DFT results

Compound	Symmetry	System	Theory	Result
NbTa2N3	#187	under uniaxial strain of +0.8% in the [1-100] direction	PBE	average DOS within approximately ±0.2 eV of the Fermi level 0.053 states/eV per atom; total energy per atom referenced to zero strain 1.232 meV atom⁻¹; longitudinal stress in uniaxial tension (+) or compression (−) 4.215 GPa
Ta2Sn	P63/mmc	on the lattice of Ta2Ga	PBEsol	average DOS within approximately ±0.2 eV of the Fermi level 0.752 states/eV per atom
MoSiC2	#160	+2.4% biaxial strain parallel to (10-10)	PBE	average DOS within approximately ±0.2 eV of the Fermi level 0.422 states/eV per atom; Fermi-surface average of vF 2.885 10⁵ m/s; total energy per atom referenced to zero strain 16.63 meV atom⁻¹; mean in-plane stress σ∥ (positive = tensile) 9.307 GPa
Fe2InAgTe4	#121	+0.75% biaxial strain parallel to (001)	PBEsol	average DOS within approximately ±0.2 eV of the Fermi level 0.886 states/eV per atom; maximum local spin moment 2.812 Bohr magnetons; total energy per atom referenced to zero strain 0.394 meV atom⁻¹; mean in-plane stress σ∥ (positive = tensile) 0.324 GPa